Si: silicon with 3 Si added, structure 382a64
functional: PBEsol
ΔE vs. initial structure: 0.63 eV

WAlB MAB phase (111) surface
functional: r²SCAN+rVV10
surface energy per unit area: 2.46 J/m²

tetragonal protactinium iridium silicide (PaIrSi3) [#107]
functional: DFT-r2SCAN
mean atomic volume: 16.9 Å³ per atom

rhombohedral ScZnPO [#166]
functional: DFT-r2SCAN
mean atomic volume: 14.7 Å³ per atom